First-principles data

Within r2SCAN meta-GGA, a Zn atom (bonded to 5 O; 3.67 Å from the defect) at an O vacancy (charge 0; the missing O was bonded to 2 In and 2 Ga; nearest metals In at 1.6 Å, Ga at 2.0 Å, Ga at 2.4 Å, In at 2.6 Å and Zn at 2.9 Å) in InGaZnO4 in the amorphous phase (remark: not checked against measurements; a learned potential made the glass; with the core hole its sign may differ) is found to have a ΔEB(Zn 1s, initial state) with respect to the pristine-film Zn average of -0.34 eV and a defect-induced initial-state shift in the Zn 1s binding energy of the same atom of 0.08 eV.